Computed values

Q: What does r2SCAN give for EuPtSn (Pnma)?
A: The calculated band gap is 0.00 eV.

Q: What does DD-RSH-CAM with spin-orbit coupling give for Bi1 O2 Tl1 (P2$_1$/m, No. 11)?
A: The calculated band gap is 2.21 eV.

Task: estimate the HSE06 result for Cs2 Hg1 Sn2 (P$\bar{4}$2m, No. 111).
Answer: calculated band gap 0.00 eV

Q: What does HSE06 give for Cu1 Li1 Se1 (P4/nmm, No. 129)?
A: The calculated band gap is 2.01 eV.